crystal & space group & functional & alloy formation enthalpy from the P4/nmm parent compounds CaCdGe and CaCdSi [meV atom⁻¹] \\
\hline
Ca$_4$Cd$_4$Si$_3$Ge & I4mm & HSE06 & 0.241 \\